Simulation summary

Formula; Space group; Functional; Result
TiAgSn; P63/mmc; r2SCAN; "reflectance (450 nm) 46 %; reflectance (550 nm) 46 %; reflectance (633 nm) 48 %; reflectance (650 nm) 48 %"
lanthanum platinum tin silicide La2Pt3SnSi4; P-4m2; r2SCAN; "colour CIELAB (L*) 75; colour CIELAB (a*) -1; colour CIELAB (b*) 1; colour CIELAB (C*) 2"
Mo2CrGa; Ama2; r2SCAN; "electrons per atom (filled shells, Mo 4d) 5.3; band centre from the Fermi level (filled shells, Mo 4d) -2.64 eV; electrons per atom (filled shells, Cr 3d) 5.1; band centre from the Fermi level (filled shells, Cr 3d) -2.11 eV; electrons per atom (filled shells, Ga 4s) 1.0; band centre from the Fermi level (filled shells, Ga 4s) -7.68 eV"
yttrium zirconium nitride YZr3N4; Cmmm; r2SCAN; "permittivity at 633 nm (ε1) -9.2; permittivity at 633 nm (ε2) 1.2"
intermetallic Mg2NiAu4; I4/mmm; r2SCAN; "interband ε2 (3 eV) 7.5; interband ε2 (5 eV) 4.4"
LaBr2F; R3m; r²SCAN+rVV10; "energy above hull 3 meV/atom; cohesive energy 5.08 eV/atom; density 4.93 g/cm³"
PdGaCrO6; P42nm; r2SCAN; "quadrupole coupling size (Cr) 29.3 MHz; highest NQR line (Cr) 15.2 MHz"
BaLa2IrO6(O2); P2/m; r2SCAN; "field gradient Vzz (Ba) 5.00 ×10²¹ V/m²; field gradient's asymmetry (Ba) 0.45; quadrupole coupling size (Ba) 28.5 MHz; highest NQR line (Ba) 14.7 MHz; field gradient Vzz (La) -7.38 ×10²¹ V/m²; field gradient's asymmetry (La) 0.56"
intermetallic TiNb2Au; P4mm; r2SCAN; "nearest neighbours (Nb–Nb) 2.78 Å; nearest neighbours (Ti–Nb) 2.81 Å; nearest neighbours (Ti–Au) 2.83 Å"
intermetallic MnAuZn2; Fm-3m; r2SCAN; states at Fermi level with spin-orbit coupling 0.27 per eV per atom
C17H12ClNO5; P-1; r²SCAN+rVV10; "quadrupole coupling size (Cl) 69.6 MHz; highest NQR line (Cl) 34.9 MHz"
Rb2HfGe3O9; P6_3/m; r2SCAN; "electron density of states mass 0.45 m_e; effective density of conduction states at 300 K 7.5e+18 per cm³; distance to the next conduction band 1.31 eV; hole mass 6.0 m_e; hole density of states mass 11 m_e; effective density of valence states at 300 K 9.4e+20 per cm³"